Calculated properties

- wurtzite MgSe (P63mc), substitutional C on the Se site, 1 in 24: N12-SX theoretical widest gap near the Fermi level 1.639 eV, theoretical gap between filled and empty levels 1.543 eV, net spin moment of the cell 2 μB [lab value: undoped MgSe (zinc blende, F-43m): band gap 4.05 eV (300 K)]